| compound | space group | theory | result |
|---|---|---|---|
| BaCaPtAl | R3m | r2SCAN+rVV10 | geometric thickness of one layer (without vdW radii) 3.94 Å; monolayer strain on release from the crystal 2.4 %; stacking period per layer in the parent crystal 8.12 Å; shortest interatomic distance between layers 4.55 Å |
| Ba2SrIr | Cmmm | r2SCAN+rVV10 | geometric thickness of one layer (without vdW radii) 4.00 Å; stacking period per layer in the parent crystal 7.01 Å; shortest interatomic distance between layers 4.26 Å |
| MnTeSe4 | C2/m | r2SCAN+rVV10 | geometric thickness of one layer (without vdW radii) 3.15 Å; stacking period per layer in the parent crystal 5.98 Å; shortest interatomic distance between layers 3.65 Å |
| Ba6PdP2 | C2/m | r2SCAN+rVV10 | geometric thickness of one layer (without vdW radii) 3.53 Å; stacking period per layer in the parent crystal 7.66 Å; shortest interatomic distance between layers 4.91 Å |
| MnTeS | P2/m | r2SCAN+rVV10 | geometric thickness of one layer (without vdW radii) 3.57 Å; stacking period per layer in the parent crystal 6.05 Å; shortest interatomic distance between layers 3.40 Å |
| triclinic SrSbS2F | P-1, triclinic | r2SCAN+rVV10 | geometric thickness of one layer (without vdW radii) 10.10 Å; stacking period per layer in the parent crystal 13.27 Å; shortest interatomic distance between layers 3.61 Å |
| rhombohedral PaHI2 | R3m, rhombohedral | r2SCAN+rVV10 | geometric thickness of one layer (without vdW radii) 4.48 Å; monolayer strain on release from the crystal 0.0 %; stacking period per layer in the parent crystal 7.95 Å; shortest interatomic distance between layers 4.17 Å |
| rhombohedral NpTl8S6 | R-3, rhombohedral | r2SCAN+rVV10 | geometric thickness of one layer (without vdW radii) 6.55 Å; stacking period per layer in the parent crystal 9.12 Å; shortest interatomic distance between layers 3.59 Å |
| monoclinic digallium pentatelluride (Ga2Te5) | C2/m, monoclinic | r2SCAN+rVV10 | geometric thickness of one layer (without vdW radii) 4.08 Å; monolayer strain on release from the crystal -0.5 %; stacking period per layer in the parent crystal 6.65 Å; shortest interatomic distance between layers 3.99 Å |
| monoclinic PdAsSe4 | P2/m, monoclinic | r2SCAN+rVV10 | geometric thickness of one layer (without vdW radii) 3.00 Å; stacking period per layer in the parent crystal 5.87 Å; shortest interatomic distance between layers 3.47 Å |
| monoclinic RhCuF5 | C2/c, monoclinic | r2SCAN+rVV10 | geometric thickness of one layer (without vdW radii) 2.88 Å; stacking period per layer in the parent crystal 4.47 Å; shortest interatomic distance between layers 2.69 Å |
| monoclinic PaCs4O4 | C2/m, monoclinic | r2SCAN+rVV10 | geometric thickness of one layer (without vdW radii) 7.24 Å; stacking period per layer in the parent crystal 11.58 Å; shortest interatomic distance between layers 5.64 Å |
| trigonal IrSeBr | P3m1, trigonal | r2SCAN+rVV10 | geometric thickness of one layer (without vdW radii) 2.86 Å; monolayer strain on release from the crystal -0.5 %; stacking period per layer in the parent crystal 5.95 Å; shortest interatomic distance between layers 3.77 Å |
| K2Sn(SH)6 | R-3 | r2SCAN+rVV10 | geometric thickness of one layer (without vdW radii) 4.71 Å; monolayer strain on release from the crystal 0.2 %; stacking period per layer in the parent crystal 5.55 Å; shortest interatomic distance between layers 2.50 Å |
| triclinic CaMo2O11Se2 | P-1, triclinic | r2SCAN+rVV10 | geometric thickness of one layer (without vdW radii) 5.94 Å; stacking period per layer in the parent crystal 6.57 Å; shortest interatomic distance between layers 2.77 Å |
| rhombohedral MnCa3Br8 | R-3m, rhombohedral | r2SCAN+U+rVV10 | geometric thickness of one layer (without vdW radii) 3.20 Å; monolayer strain on release from the crystal -0.2 %; stacking period per layer in the parent crystal 6.27 Å; shortest interatomic distance between layers 3.88 Å |
| tetragonal C14H6CoKN2O8 | I41/a, tetragonal | r2SCAN+rVV10 | geometric thickness of one layer (without vdW radii) 11.22 Å; monolayer strain on release from the crystal -1.0 %; stacking period per layer in the parent crystal 7.11 Å; shortest interatomic distance between layers 2.20 Å |
| CoFeSe4 | P2/m | r2SCAN+rVV10 | geometric thickness of one layer (without vdW radii) 2.79 Å; stacking period per layer in the parent crystal 5.21 Å; shortest interatomic distance between layers 3.29 Å |
| orthorhombic NiPS | Pbcn, orthorhombic | r2SCAN+rVV10 | geometric thickness of one layer (without vdW radii) 3.93 Å; stacking period per layer in the parent crystal 6.38 Å; shortest interatomic distance between layers 3.08 Å |
| MnRhSe4 | P2/m | r2SCAN+rVV10 | geometric thickness of one layer (without vdW radii) 2.91 Å; stacking period per layer in the parent crystal 5.29 Å; shortest interatomic distance between layers 3.28 Å |
| monoclinic SnPuBr6 | C2/m, monoclinic | r2SCAN+rVV10 | geometric thickness of one layer (without vdW radii) 3.81 Å; stacking period per layer in the parent crystal 5.75 Å; shortest interatomic distance between layers 3.86 Å |
| rhombohedral PaNa8O6 | R-3, rhombohedral | r2SCAN+rVV10 | geometric thickness of one layer (without vdW radii) 4.73 Å; monolayer strain on release from the crystal 0.2 %; stacking period per layer in the parent crystal 8.96 Å; shortest interatomic distance between layers 4.64 Å |
| monoclinic RhSeF | C2/m, monoclinic | r2SCAN+rVV10 | geometric thickness of one layer (without vdW radii) 2.49 Å; stacking period per layer in the parent crystal 4.85 Å; shortest interatomic distance between layers 3.16 Å |
| tetragonal Sc2Ba2Si2O | I4/mmm, tetragonal | r2SCAN+rVV10 | geometric thickness of one layer (without vdW radii) 5.94 Å; monolayer strain on release from the crystal -0.8 %; stacking period per layer in the parent crystal 8.66 Å; shortest interatomic distance between layers 3.86 Å |
| trigonal cadmium pertechnetate (CdTc2O8) | P-3m1, trigonal | r2SCAN+rVV10 | geometric thickness of one layer (without vdW radii) 7.05 Å; monolayer strain on release from the crystal -2.5 %; stacking period per layer in the parent crystal 4.94 Å; shortest interatomic distance between layers 3.11 Å |
| C16H12CoN2O6 | P21/c | r2SCAN+rVV10 | geometric thickness of one layer (without vdW radii) 16.09 Å; stacking period per layer in the parent crystal 15.13 Å; shortest interatomic distance between layers 2.47 Å |
| monoclinic C14H20Cl2N2Na2O7S2 | C2, monoclinic | r2SCAN+rVV10 | geometric thickness of one layer (without vdW radii) 15.21 Å; stacking period per layer in the parent crystal 14.13 Å; shortest interatomic distance between layers 2.08 Å |
| orthorhombic ScSAt | Pmmn, orthorhombic | r2SCAN+rVV10 | geometric thickness of one layer (without vdW radii) 6.43 Å; monolayer strain on release from the crystal 0.0 %; stacking period per layer in the parent crystal 9.21 Å; shortest interatomic distance between layers 4.26 Å |
| orthorhombic Bi2OS2 | Ibam, orthorhombic | r2SCAN+rVV10 | geometric thickness of one layer (without vdW radii) 2.81 Å; stacking period per layer in the parent crystal 5.56 Å; shortest interatomic distance between layers 3.08 Å |
| Cu2ZrSe3 | P21/m | r2SCAN+rVV10 | geometric thickness of one layer (without vdW radii) 3.45 Å; monolayer strain on release from the crystal -0.2 %; stacking period per layer in the parent crystal 6.21 Å; shortest interatomic distance between layers 3.68 Å |
| triclinic InI2Br | P1, triclinic | r2SCAN+rVV10 | geometric thickness of one layer (without vdW radii) 3.45 Å; stacking period per layer in the parent crystal 6.72 Å; shortest interatomic distance between layers 4.05 Å |
| RuOF2 | Immm | r2SCAN+rVV10 | geometric thickness of one layer (without vdW radii) 2.55 Å; stacking period per layer in the parent crystal 4.18 Å; shortest interatomic distance between layers 2.91 Å |